{"formula": "RuCo2Al", "case": "(110) film, thickness ~8 Å, Ga replacing the outermost Al atoms", "xc": "r2SCAN", "magnetic moment [μB per atom]": 1.15}
{"formula": "BaCaCu2Si2", "sg": "#164", "xc": "PBEsol", "formation energy [eV per atom]": -0.33}
{"formula": "MnIr2Ga4", "sg": "#12", "xc": "HSE06", "volume [Å³ per atom]": 15.3}
{"formula": "Sr2Zn4AlGe3", "sg": "P-4m2", "case": "neutral Al-on-Zn antisite (site 1 of 3), 30-atom cell, from the pure elements", "xc": "HSE06", "remark": "doubtful: it includes the strain energy of another functional's geometry", "formation energy [eV]": -0.03}